DFT results

crystal & space group & case & method & remark & result \\
\hline
Pca2_1 HfO2 (101) slab in vacuum (8 cation layers) & - & bulk P along [001], H2O surface density of 1 per 36 Å² on each of the two faces & r2SCAN+rVV10 & not checked against measurements; it may have no barrier to the lower form; sensitive to the arrangement of H; only metastable & vacuum level at the polarization's positive face minus that at its negative face -2.26 eV; change in ionisation energy from the bare film (from the bulk band edge, mean of both faces) 0.23 eV \\
hafnium monosilicide & Pnma & Vac(Hf) defect & RPBE + transition-state theory with r2SCAN vibrations & the same calculation in r2SCAN missed its lab check on diffusion in compounds; a lower path may exist & log10 of the defect's own diffusion coefficient in cm²/s at 300 °C (along a) -33.6 \\
V_O defect in the interface region of a-Al2O3 on a-InGaZnO4 & - & at a depth of 0.7 Å in amorphous InGaZnO4 from interface 2 & DFT (r2SCAN) & one site in one model; a metastable level in HSE06; the glass itself may hold the carrier; the same calculation in HSE06 missed its lab check & transition level above valence band of amorphous InGaZnO4 (+1/0) 1.00 eV \\
4H-carborundum & P6_3mc & P(C)–Vac(C) complex, 4H polytype, charge +2, spin 1/2, on the quasi-cubic site of C and the quasi-cubic site of C, about C1 symmetry, nucleus: Si with 3 C at 1.84 to 1.88 Å, 3.23 Å from the atom with the most spin & PBEsol on HSE06 geometries & - & net spin on the atom (in its Voronoi cell) 0.156 electrons \\
Hf3Te2 & I4/mmm & relaxed using the r2SCAN functional & r2SCAN + Boltzmann transport with a constant mean free path & this method missed its lab check; without dispersion, so weakly bound layers or chains may lie too far apart; the bands' parts of the mean Hall coefficient nearly cancel, so unequal scattering could change even its sign; so anisotropic that a polycrystal's value can lie far from the mean & apparent carrier density from the size of the mean Hall coefficient at 295 K 4.47 ×10²² cm⁻³; Hall mobility at 295 K per nm of mean free path 0.506 cm²/(V s) \\
the reaction CH3CHC* → CH2CHC* + H* on Ru(10-15) & - & - & r2SCAN+rVV10//rev-vdW-DF2 & the same calculation in rev-vdW-DF2 missed its lab check & activation barrier from the adsorbed reactant 0.08 eV \\
polar orthorhombic (Pca21) Hf0.25Zr0.75O2 & - & stress-free, one quasi-random Zr24Hf8O64 cell, single domain, axis 1 the long one and 3 along the polarization as counted from fluorite & hybrid DFT (HSE06) & not checked against measurements & elastic constant C44 92 GPa; elastic constant C55 86 GPa; elastic constant C66 126 GPa \\
gas-phase dissociation ZnEt(SMe)⁻ → Zn(SMe) + C2H5⁻ & - & - & ωB97M-V//ωB97X-D3(BJ) & not checked against measurements & dissociation energy at 0 K 3.09 eV \\